Calculated properties

Formula & Space group & System & Method & Largest spin moment on one atom [μB] \\
\hline
MoZrTaSe6 & - & sheet & HSE06 hybrid DFT & 2.085 \\
Ba$_{3}$Mn$_{2}$O$_{5}$ & Immm & - & PBE+U & 4.330 \\
V$_{3}$Zn$_{2}$C & P4$_{1}$32 & - & DFT (PBE) & 0.000 \\
Ca$_{2}$NiIn$_{2}$O$_{6}$ & I4/mmm & - & r2SCAN meta-GGA & 1.250 \\